Compound  Space group  Case  Functional  Result
YPtZnAl2  I4mm  (100) surface, 12.2 Å film  PBEsol  density of states within about 0.2 eV of the Fermi energy 0.685 states/eV per atom
cubic Ti2Ni  Fd-3m  Hf-for-Ti substitution (6-fold site), 1 out of 16  PBEsol  substitution energy E_sub 0.32 eV